Calculated properties

formula; symmetry; case; functional; remark; result
H in the Rh matrix with 10 ppm Pt solute at +0.8 GPa and a temperature of 140 °C; -; -; LDA; positive pressure is hydrostatic tension; "E_mig 0.551 eV; binding energy at the trapping site 0.0132 eV; log₁₀ of the effective diffusivity D_eff in m²/s -13.05; log10 of the permeability in mol m⁻¹ s⁻¹ Pa^(−1/2) -12.76"
cubic RuIrP; F4̄3m; -; DFT (r2SCAN); -; total magnetic moment per atom 0.0 Bohr magnetons per atom
trigonal RbBe₂F₅; P321; -; hybrid DFT (HSE06); -; theoretical band gap 9.4 eV
orthorhombic Pb₂OSe; Pnma; -; DFT (r2SCAN); -; enthalpy of formation -0.9 eV atom⁻¹
Mg2Cu3Zn; R-3m; -; DFT (r2SCAN); -; mean atomic volume 14 Å³/atom
tetragonal Ca₂HfZrSb₂; P4̄m2; -; r2SCAN+rVV10; -; mean atomic volume 26 Å³/atom
tetragonal LiCuSe; P4/nmm; -; DFT (r2SCAN); -; mean atomic volume 17 Å³/atom
tetragonal LaPaO₄; I4₁/amd; -; DFT (r2SCAN); -; mean atomic volume 14 Å³/atom
Ba2P7Cl; P21/m; -; r2SCAN+rVV10; -; "D_calc 3.47 g cm⁻³; decomposition energy (negative if stable) -12 meV/atom; energy of cohesion 4.06 eV atom⁻¹"
microporous SiO₂ (IZA code ATO) at 340 K under a pressure of 8 bar; -; binary CF₄/N₂, feed y_CF₄ = 10%, p_des = 0.02 bar; PBE-D4; -; working capacity 0.521 mmol/g
YMgH5; P4/mmm; -; DFT (r2SCAN); -; theoretical band gap 0.1 eV
rhombohedral LiCe₃N₃Te₂; R3m; -; r2SCAN+rVV10; -; total magnetic moment per atom 0.0 Bohr magnetons per atom